Computed values

1. corundum (aluminum(III) oxide), V<sub>Al</sub> defect, spin-polarized, total moment 3 μB at charge state 0 and 2 μB at charge state -1: DFT-HSE06 (remark: the spin is unsure; such energies were too low in their lab check) vertical PL energy, conduction band electron captured by the defect at q = 0 5.54 eV, vertical absorption energy for exciting an electron from the defect at charge -1 to the conduction band 7.71 eV, vertical photoluminescence energy for hole capture at charge -1 0.40 eV, vertical optical transition energy for hole ionization at q = 0 2.57 eV
2. diamond cubic Si in Fd-3m, Au on Si's site, net spin 2 μB at charge +1 and 1 μB at charge 0: DFT-r2SCAN (remark: the spin is unsure; a lower electronic state was found; such energies were too low in their lab check) vertical PL energy, conduction band electron captured by the defect at q = +1 0.57 eV, vertical absorption energy for exciting an electron from the defect at charge 0 to the conduction band 0.74 eV, vertical optical transition energy for hole ionization at q = +1 0.20 eV